Computed values

r²SCAN run on Al3Os2 (#139), isolated 3.09 nm thick (101) slab, 51 atomic layers, symmetric Al termination, as-cut d12 = 0.59 Å to the subsurface Al layer, T = 300 K, I ∥ [010] (remark: not checked against measurements; magnetic here, unlike the bulk, perhaps spuriously; functionals differ widely on its moments) finished: ballistic electrical conductance per unit width with a rigid -0.2 eV shift of the Fermi level = 26.3 G₀/nm, ballistic electrical conductance per unit width with a rigid -0.1 eV shift of the Fermi level = 20.7 G₀/nm, ballistic electrical conductance per unit width with a rigid +0.1 eV shift of the Fermi level = 18.3 G₀/nm, ballistic electrical conductance per unit width with a rigid +0.2 eV shift of the Fermi level = 18.0 G₀/nm
r²SCAN run on MoP (P-6m2), free-standing 3.02 nm thick (0001) film, 19 atomic layers, both faces Mo-terminated, with 5.5 H atoms/nm² adsorbed in an ordered layer on the top face, 300 K, current along [1-100] (remark: not checked against measurements) finished: ballistic electrical conductance per unit width with a rigid -0.2 eV shift of the Fermi level = 21.9 G₀/nm, ballistic electrical conductance per unit width with a rigid -0.1 eV shift of the Fermi level = 21.8 G₀/nm, ballistic electrical conductance per unit width with a rigid +0.1 eV shift of the Fermi level = 21.0 G₀/nm, ballistic electrical conductance per unit width with a rigid +0.2 eV shift of the Fermi level = 20.7 G₀/nm
r²SCAN run on copper dialuminide (#140), isolated 1.1 nm thick (100) slab, 11 atomic layers, Al termination on both faces, as-cut d12 = 1.09 Å to the subsurface Al layer, ordered N overlayer on the top face, coverage 3.5 atoms nm⁻², T = 300 K, I ∥ [001] (remark: not checked against measurements; partly reconstructed from the ideal cut) finished: ballistic electrical conductance per unit width with a rigid -0.2 eV shift of the Fermi level = 9.02 G₀/nm, ballistic electrical conductance per unit width with a rigid -0.1 eV shift of the Fermi level = 8.81 G₀/nm, ballistic electrical conductance per unit width with a rigid +0.1 eV shift of the Fermi level = 7.33 G₀/nm, ballistic electrical conductance per unit width with a rigid +0.2 eV shift of the Fermi level = 7.83 G₀/nm
PBEsol + non-self-consistent spin-orbit coupling on rescaled r2SCAN geometries run on HfAl3 (#139), isolated 0.23 nm thick (112) slab, D0_22, 1 atomic layer thick, T = 300 K, transport along [1-10] (remark: not checked against measurements; the relaxation wasn't fully converged; functionals differ widely on its moments; run without spin, though it may be magnetic) finished: ballistic electrical conductance per unit width with a rigid -0.2 eV shift of the Fermi level = 1.59 G₀/nm, ballistic electrical conductance per unit width with a rigid -0.1 eV shift of the Fermi level = 1.39 G₀/nm, ballistic electrical conductance per unit width with a rigid +0.1 eV shift of the Fermi level = 1.37 G₀/nm, ballistic electrical conductance per unit width with a rigid +0.2 eV shift of the Fermi level = 1.19 G₀/nm
r²SCAN run on Al3Pd2 (#164), isolated 0.42 nm thick (11-20) slab, 2-monolayer film, J ∥ [1-100], 300 K (remark: not checked against measurements) finished: G_ball/W = 5.45 G₀/nm, ballistic conductance per unit area = 1.00 ×10¹⁵ S/m², ballistic conductance per unit area normalised by its bulk value = 1.83, relative conductivity σ/σ_bulk (constant-τ approximation, same τ for both) = 1.12
r²SCAN run on Al3Pt2 (#164), isolated 0.42 nm thick (01-12) slab, 6-monolayer film, J ∥ [01-1-1], 300 K (remark: not checked against measurements) finished: ballistic electrical conductance per unit width with a rigid -0.2 eV shift of the Fermi level = 2.41 G₀/nm, ballistic electrical conductance per unit width with a rigid -0.1 eV shift of the Fermi level = 2.47 G₀/nm, ballistic electrical conductance per unit width with a rigid +0.1 eV shift of the Fermi level = 2.97 G₀/nm, ballistic electrical conductance per unit width with a rigid +0.2 eV shift of the Fermi level = 2.63 G₀/nm
RPBE on rescaled r2SCAN geometries run on OsAl (Pm-3m), free-standing 4.03 nm thick (110) film, 19 atomic layers, 300 K, current along [1-10] (remark: not checked against measurements) finished: ballistic electrical conductance per unit width with a rigid -0.2 eV shift of the Fermi level = 51.1 G₀/nm, ballistic electrical conductance per unit width with a rigid -0.1 eV shift of the Fermi level = 48.8 G₀/nm, ballistic electrical conductance per unit width with a rigid +0.1 eV shift of the Fermi level = 45.8 G₀/nm, ballistic electrical conductance per unit width with a rigid +0.2 eV shift of the Fermi level = 43.5 G₀/nm
r²SCAN run on TaN (Fm-3m), free-standing 1.87 nm thick (110) film, 12 atomic layers, 300 K, current along [1-10] (remark: not checked against measurements; magnetic here, unlike the bulk, perhaps spuriously) finished: G_ball/W = 12.1 G₀/nm, ballistic conductance per unit area = 0.501 ×10¹⁵ S/m², ballistic conductance per unit area normalised by its bulk value = 0.304, relative conductivity σ/σ_bulk (constant-τ approximation, same τ for both) = 0.172, majority-spin fraction of the ballistic conductance = 51 %